When B3N2Sb [Fmm2, no. 42] is calculated with r2SCAN+D3(BJ), the V/N is 13.6 A^3/atom.
We ran PBEsol on GaOsO4 [P21/c, no. 14] (-1% (100) biaxial strain) and found that its V/N is 10.3 A^3/atom.
We ran r²SCAN on Ru2GdGeSi [I4mm, no. 107] and found that its V/N is 17.3 A^3/atom.
We ran r²SCAN on TcNa2RbO4 [I-4, no. 82] and found that its V/N is 16.8 A^3/atom.